Calculated properties

Formula; Symmetry; Case; Method; Remark; Result
4H-SiC; P63mc; F on C's site next to Ge on Si's site, 4H polytype, charge +3, Cs symmetry; r2SCAN; -; "minimum F-Si bond distance at the defect site 1.866 Å; net integrated spin magnetization 0 μB"
amorphous SiO2 with 4.1 OH per nm²; -; "F atom (bonded to Si; accepting an H bond from O) of intact adsorbed SiF2, coverage 0.69 per nm²"; r2SCAN+rVV10; "one small patch, and a learned potential made the glass; the surface is metastable, as it has a lower form; at best metastable, as a reacted form is lower"; "F–Si bond length 1.68 Å; H-to-acceptor distance in the hydrogen bond received from oxygen 1.87 Å; z − z(top heavy atom of the adsorbate-free surface) 1.1 Å"
diamond cubic Si; Fd-3m; Zn on Si's site next to interstitial F, charge 0, Cs symmetry; HSE06 at r2SCAN's lattice; -; F-Si bond distance at the defect in the 64-site cell with one k-point 1.642 Å
bare, unpassivated NiSi(010) (space group No. 62, Pnma setting, b shortest); -; F atom (bonded to Si of the surface) of reacted CF2 (split into CF (on Ni and Si) and F (on Si)), adsorbate coverage of 0.89 per nm²; r2SCAN+rVV10; "the thin slab distorts; the surface is metastable, as it has a lower form; other products may be lower"; "adsorbate–substrate bond distance d(F–Si) 1.61 Å; z − z(top heavy atom of the adsorbate-free surface) 1.5 Å"